crystal, theory, remark, result
junction between CdSTe (87.5% Te) and CdMgTe (75% Cd) (substrate: CdS0.125Te0.875(001)), HSE06 with spin–orbit coupling, -, barrier height for electrons going from the first layer to the second layer 0.427 eV; barrier height for holes going from the first layer to the second layer 0.080 eV; calculated band gap of the first layer 1.146 eV; calculated band gap of the second layer 1.653 eV
junction between InAsP (62.5% P) and In0.8125Al0.1875As0.75P0.25 (substrate: InP(001)), HSE06 with spin–orbit coupling, -, barrier height for electrons going from the first layer to the second layer 0.077 eV; barrier height for holes going from the first layer to the second layer -0.047 eV; calculated band gap of the first layer 0.956 eV; calculated band gap of the second layer 0.986 eV
junction between SrTiO3 and KTaO3 (substrate: SrTiO3(001)), a dielectric-dependent hybrid with spin–orbit coupling, this method failed a lab check: barrier for electrons, barrier height for electrons going from the first layer to the second layer -0.121 eV
In0.125Al0.875N/Al0.0625Ga0.9375N on GaN(0001), HSE06 with spin–orbit coupling, -, barrier height for electrons going from the first layer to the second layer -0.576 eV; calculated band gap of the first layer 4.338 eV; calculated band gap of the second layer 3.346 eV
InAs0.75Sb0.25/InAs0.625Sb0.375 on InAs(001), HSE06 with spin–orbit coupling, a layer has next to no gap, barrier height for electrons going from the first layer to the second layer 0.094 eV; barrier height for holes going from the first layer to the second layer -0.134 eV; calculated band gap of the first layer 0.063 eV; calculated band gap of the second layer 0.022 eV
Hg0.1875Cd0.8125Se0.875Te0.125/Al0.8125Ga0.1875Sb on GaSb(110), HSE06 with spin–orbit coupling, this method failed a lab check: barrier for electrons, barrier height for electrons going from the first layer to the second layer 1.381 eV
junction between ZnCdSe (81.25% Zn) and Ge (substrate: Ge(110)), HSE06 with spin–orbit coupling, this method failed a lab check: barrier for electrons, barrier height for electrons going from the first layer to the second layer 0.076 eV
Al0.625Ga0.375As/In0.25Ga0.75P on GaAs(001), HSE06 with spin–orbit coupling, -, barrier height for electrons going from the first layer to the second layer -0.068 eV; barrier height for holes going from the first layer to the second layer 0.032 eV; calculated band gap of the first layer 1.955 eV; calculated band gap of the second layer 1.919 eV
junction between AlSb and InGaSb (31.25% In) (substrate: In0.3125Ga0.6875Sb(001)), HSE06 with spin–orbit coupling, -, barrier height for electrons going from the first layer to the second layer -0.694 eV; barrier height for holes going from the first layer to the second layer -0.431 eV; calculated band gap of the first layer 1.408 eV; calculated band gap of the second layer 0.282 eV
junction between In0.4375Al0.1875Ga0.375P and GaAs (substrate: GaAs(001)), HSE06 with spin–orbit coupling, -, barrier height for electrons going from the first layer to the second layer -0.304 eV; barrier height for holes going from the first layer to the second layer -0.569 eV; calculated band gap of the first layer 2.177 eV; calculated band gap of the second layer 1.304 eV
junction between In0.1875Ga0.8125As0.375Sb0.625 and InAs (substrate: GaSb(001)), HSE06 with spin–orbit coupling, -, barrier height for electrons going from the first layer to the second layer -0.470 eV; barrier height for holes going from the first layer to the second layer 0.460 eV; calculated band gap of the first layer 0.272 eV; calculated band gap of the second layer 0.263 eV
junction between InGaAs (43.75% In) and GaAsSb (43.75% Sb) (substrate: InP(110)), HSE06 with spin–orbit coupling, -, barrier height for electrons going from the first layer to the second layer 0.392 eV; barrier height for holes going from the first layer to the second layer -0.341 eV; calculated band gap of the first layer 0.601 eV; calculated band gap of the second layer 0.653 eV
In0.0625Al0.9375As/In0.4375Ga0.5625P on GaAs(001), HSE06 with spin–orbit coupling, -, barrier height for electrons going from the first layer to the second layer 0.050 eV; barrier height for holes going from the first layer to the second layer -0.018 eV; calculated band gap of the first layer 1.923 eV; calculated band gap of the second layer 1.955 eV
junction between Al0.8125Ga0.1875As0.6875Sb0.3125 and In0.75Ga0.25P0.875Sb0.125 (substrate: InP(001)), HSE06 with spin–orbit coupling, -, barrier height for electrons going from the first layer to the second layer -0.561 eV; barrier height for holes going from the first layer to the second layer 0.097 eV; calculated band gap of the first layer 1.523 eV; calculated band gap of the second layer 1.059 eV
junction between InAsP (37.5% P) and InGaAs (50% In) (substrate: InP(001)), HSE06 with spin–orbit coupling, -, barrier height for electrons going from the first layer to the second layer 0.004 eV; barrier height for holes going from the first layer to the second layer -0.049 eV; calculated band gap of the first layer 0.697 eV; calculated band gap of the second layer 0.652 eV
junction between InGaAs (68.75% In) and InAsP (62.5% P) (substrate: InP(001)), HSE06 with spin–orbit coupling, -, barrier height for electrons going from the first layer to the second layer 0.232 eV; barrier height for holes going from the first layer to the second layer 0.246 eV; calculated band gap of the first layer 0.477 eV; calculated band gap of the second layer 0.956 eV
junction between HgZnSe (31.25% Hg) and CdMgS (43.75% Cd) (substrate: InP(001)), HSE06 with spin–orbit coupling, -, barrier height for electrons going from the first layer to the second layer 0.782 eV; barrier height for holes going from the first layer to the second layer 1.143 eV; calculated band gap of the first layer 1.212 eV; calculated band gap of the second layer 3.137 eV
junction between Al0.1875Ga0.8125As0.4375P0.5625 and GaAs (substrate: GaAs(001)), HSE06 with spin–orbit coupling, -, barrier height for electrons going from the first layer to the second layer -0.203 eV; barrier height for holes going from the first layer to the second layer -0.271 eV; calculated band gap of the first layer 1.778 eV; calculated band gap of the second layer 1.304 eV
BaZr0.75Hf0.25O3/Ba0.5Pb0.5ZrO3 on Ba0.5Pb0.5SnO3(001), a dielectric-dependent hybrid with spin–orbit coupling, this method failed a lab check: barrier for electrons, barrier height for electrons going from the first layer to the second layer -0.219 eV
junction between β-(Al0.75In0.25)2O3 and β-AlGaO3 (substrate: β-(Al0.75In0.25)2O3(001)), a dielectric-dependent hybrid with spin–orbit coupling, -, barrier height for electrons going from the first layer to the second layer 0.077 eV; calculated band gap of the first layer 6.105 eV; calculated band gap of the second layer 6.037 eV
junction between AlAsP (31.25% P) and GaP (substrate: GaP(001)), HSE06 with spin–orbit coupling, -, barrier height for electrons going from the first layer to the second layer 0.546 eV; barrier height for holes going from the first layer to the second layer -0.069 eV; calculated band gap of the first layer 1.741 eV; calculated band gap of the second layer 2.218 eV
junction between GaSb and In0.0625Al0.9375As0.125Sb0.875 (substrate: GaSb(110)), HSE06 with spin–orbit coupling, -, barrier height for electrons going from the first layer to the second layer 0.399 eV; barrier height for holes going from the first layer to the second layer 0.466 eV; calculated band gap of the first layer 0.593 eV; calculated band gap of the second layer 1.458 eV
Al0.1875Ga0.8125Sb/Al0.375Ga0.625Sb on GaSb(001), HSE06 with spin–orbit coupling, -, barrier height for electrons going from the first layer to the second layer 0.176 eV; barrier height for holes going from the first layer to the second layer 0.082 eV; calculated band gap of the first layer 0.800 eV; calculated band gap of the second layer 1.058 eV
junction between In0.875Ga0.125As0.4375P0.5625 and InAlP (93.75% In) (substrate: InP(001)), HSE06 with spin–orbit coupling, -, barrier height for electrons going from the first layer to the second layer 0.277 eV; barrier height for holes going from the first layer to the second layer 0.267 eV; calculated band gap of the first layer 0.939 eV; calculated band gap of the second layer 1.483 eV